- Zr$_4$NiP [P4/mcc, no. 124], (1 0 1) facet, 8.1 Å slab: LDA (remark: doubtful: it includes the strain energy of another functional's geometry) surface energy per unit area 2.14 J m-2
- Pt$_4$AuCu [P4/mmm, no. 123], (1 1 0) facet, 3.9 Å slab: PET-OMat-S (machine-learned potential) surface energy per unit area 1.70 J m-2
- Na2CN2 [C2/m], (010) surface, 9.9 Å film: HSE06 surface energy per unit area 0.29 J m-2
- Cd$_2$SeTe [P4/nmm, no. 129], (1 0 0) facet, 8.3 Å slab: PET-MAD-S 1.6 (machine-learned potential) surface energy per unit area 0.13 J m-2
- Ca$_3$Zn$_2$Si$_4$ [C2/m, no. 12], (0 1 0) facet, 4.1 Å slab: HSE12s (remark: doubtful: it includes the strain energy of another functional's geometry) surface energy per unit area 0.97 J m-2
- Ba4Bi2S [C2/m], (010) surface, 9.6 Å film: HSE06 surface energy per unit area 0.55 J m-2
- Ag$_6$ZnSn$_2$ [Immm, no. 71], (1 1 0) facet, 11.4 Å slab: HSE06 (remark: doubtful: it includes the strain energy of another functional's geometry) surface energy per unit area 0.40 J m-2
- KLiS [P4/nmm], (100) surface, 8.5 Å film: PBEsol surface energy per unit area 0.46 J m-2
- NiWP$_2$ [P6$_3$/mmc, no. 194], (10$\bar{1}$0) facet, 14.4 Å slab: PBEsol surface energy per unit area 1.98 J m-2
- Hf$_3$TiPd$_2$ [P4mm, no. 99], (1 1 0) facet, 6.8 Å slab: r2SCAN+SOC (remark: doubtful: it includes the strain energy of another functional's geometry) surface energy per unit area 2.04 J m-2
- lithium azide [R$\bar{3}$m, no. 166], (11$\bar{2}$0) facet, 4.9 Å slab: TM (remark: doubtful: it includes the strain energy of another functional's geometry) surface energy per unit area 0.30 J m-2
- ZrTiMoPd [F$\bar{4}$3m, no. 216], (1 1 0) facet, 4.5 Å slab: SevenNet-0 (machine-learned potential) surface energy per unit area 1.58 J m-2
- Fe$_5$Sn [P$\bar{3}$m1, no. 164], (10$\bar{1}$0) facet, 14.2 Å slab: PET-OMat-S (machine-learned potential) surface energy per unit area 1.98 J m-2
- Pd7InSb2 [I4/mmm], (100) surface, 4.0 Å film: PET-MAD-S 1.6 (machine-learned potential) surface energy per unit area 1.23 J m-2
- Ge6TeSe5 [Cm], (010) surface, 17.8 Å film: r²SCAN surface energy per unit area 0.30 J m-2
- BaMg$_2$AgGa [I4mm, no. 107], (1 0 0) facet, 9.3 Å slab: HSE06 (remark: doubtful: it includes the strain energy of another functional's geometry) surface energy per unit area 0.73 J m-2